interstitial N in a stack of orthorhombic Hf0.5Zr0.5O2 between TiN(111) electrodes with 5.6 more O per nm², 1.5 Å from the electrode's outer plane at interface 1, 6.3×10¹³ per cm² by DFT (r2SCAN) (remark: one site in one model; the defect moves or rebonds away from this site) -> number of electrons transferred from the defect to the electrode (Bader) -0.38, d(N–Ti), shortest bond of the N atom 2.07 Å, q_B(N), the net Bader charge -1.83 e
Si on Hf's site in a stack of monoclinic HfO₂(010) between TiN(001) electrodes, 3.1 Å from the electrode's outer plane at interface 1, in the monoclinic HfO2, at a site bonded to 7 O, 9.4×10¹³ per cm² by hybrid DFT (HSE06) (remark: one site in one model; includes another atom's leaving its site) -> number of electrons transferred from the defect to the electrode (Bader) 0.07, q_B(Si), the net Bader charge 3.31 e
Cl on O's site in a stack of amorphous Al₂O₃ between Mo(110) electrodes, 1.8 Å from the electrode's outer plane at interface 1, at a site bonded to 1 Al + 3 Mo, 8.9×10¹³ per cm² by LAK (remark: one site in one model; includes another atom's leaving its site) -> number of electrons transferred from the defect to the electrode (Bader) 0.21, q_B(Cl), the net Bader charge -0.71 e
N in place of O in the a-ZrO₂ stack between TiN(001) electrodes, 2.1 Å from the electrode's outer plane at interface 1, at a site bonded to 1 Ti + 3 Zr, 8.6×10¹³ per cm² by hybrid DFT (HSE06) (remark: one site in one model; includes another atom's leaving its site) -> number of electrons transferred from the defect to the electrode (Bader) 0.36, q_B(N), the net Bader charge -1.73 e
Al_Hf in the W(110)–m-HfO₂(010)–W(110) capacitor stack, 3.0 Å from the electrode's outer plane at interface 1, at a site bonded to 5 O, 9.4×10¹³ per cm² by hybrid DFT (HSE06) (remark: one site in one model) -> number of electrons transferred from the defect to the electrode (Bader) -0.51, q_B(Al), the net Bader charge 2.57 e
oxygen vacancy defect in an amorphous Al₂O₃ capacitor with top and bottom W(110) electrodes, 3.7 Å from the electrode's outer plane at interface 1, in the amorphous Al2O3, at a site bonded to 3 Al, 8.8×10¹³ per cm² by DFT (r2SCAN) (remark: one site in one model; unstable Bader basins) -> number of electrons transferred from the defect to the electrode (Bader) 0.08